First-principles data

According to PBE+D3(BJ), Se₅Te₃W₄ in No. 8 (+2.4% biaxial strain in the (100) plane) has a first-shell W bond distance (max.) of 2.739 Å and a strain along the (100) plane normal of -0.987 %. According to r2SCAN, WMo in Ama2 (+2.4% uniaxial strain along [010]) has a first-shell W bond distance (max.) of 3.146 Å and an average transverse strain of -0.802 %. At the PBEsol level, PdPtW in No. 44 (-3.6% biaxial strain in the (001) plane) shows a first-shell W bond distance (max.) of 2.859 Å and a strain along the (001) plane normal of 3.106 %. According to PBEsol, MoSi₆W₂ in No. 21 has a first-shell W bond distance (max.) of 2.661 Å. According to LDA, CoMnNiW in No. 69 (-1.5% biaxial strain in the (001) plane) has a first-shell W bond distance (max.) of 2.776 Å and a strain along the (001) plane normal of 1.183 %. According to PBE+D3(BJ), Mo₂S₆W in No. 8 (+0.75% uniaxial strain along [010]) has a first-shell W bond distance (max.) of 2.409 Å and an average transverse strain of -0.162 %. At the PBE level, C₅Nb₃W₃ in No. 8 (+2.4% uniaxial strain along [100]) shows a first-shell W bond distance (max.) of 2.243 Å and an average transverse strain of -0.605 %. According to r2SCAN, AlMo₂W in No. 10 (-0.8% biaxial strain in the (100) plane) has a first-shell W bond distance (max.) of 2.725 Å and a strain along the (100) plane normal of 0.616 %. At the r2SCAN level, GeSiW in No. 8 (+1% uniaxial strain along [010]) shows a first-shell W bond distance (max.) of 2.717 Å and an average transverse strain of -0.137 %. At the PBEsol level, Fe₃RuW₂ in No. 40 (-1% biaxial strain in the (010) plane) shows a first-shell W bond distance (max.) of 2.935 Å and a strain along the (010) plane normal of 0.778 %. According to PBE, WMo3N4 in P2/m (+2% uniaxial strain along [010]) has a first-shell W bond distance (max.) of 2.178 Å and an average transverse strain of -0.472 %. At the PBEsol level, Mo₆W in No. 69 shows a first-shell W bond distance (max.) of 2.724 Å. At the PBE level, N₈W₃ in No. 65 shows a first-shell W bond distance (max.) of 2.254 Å. At the r2SCAN level, O₅WZr in No. 6 (+2% biaxial strain in the (001) plane) shows a first-shell W bond distance (max.) of 2.166 Å and a strain along the (001) plane normal of -0.738 %. According to PBEsol, CoNiPtW in No. 47 has a first-shell W bond distance (max.) of 2.680 Å. At the PBEsol level, TiWO5 in Pmn21 shows a first-shell W bond distance (max.) of 2.096 Å. According to PBE, O₅SnW in No. 26 (-0.8% biaxial strain in the (100) plane) has a first-shell W bond distance (max.) of 1.887 Å and a strain along the (100) plane normal of -0.005 %. According to rev-vdW-DF2, PbS₂Se₂W in No. 10 (-1.6% uniaxial strain along [001]) has a first-shell W bond distance (max.) of 2.510 Å and an average transverse strain of 0.636 %. According to PBEsol, MoO₆W in No. 4 (-2.25% uniaxial strain along [010]) has a first-shell W bond distance (max.) of 2.160 Å and an average transverse strain of -0.263 %. According to PBE, C₅Ta₃W₂ in No. 71 has a first-shell W bond distance (max.) of 2.235 Å. According to PBE+D3(BJ), W4SSe7 in Pm (-0.5% biaxial strain in the (001) plane) has a first-shell W bond distance (max.) of 2.540 Å and a strain along the (001) plane normal of 0.195 %. According to PBE, CoWP in Pnma has a first-shell W bond distance (max.) of 3.094 Å. At the r2SCAN level, Ta₃W₂ in No. 69 (-1% uniaxial strain along [100]) shows a first-shell W bond distance (max.) of 3.246 Å and an average transverse strain of 0.362 %. According to PBEsol, WMoGe2Si2 in Cm (+1% biaxial strain in the (001) plane) has a first-shell W bond distance (max.) of 2.749 Å and a strain along the (001) plane normal of -0.347 %.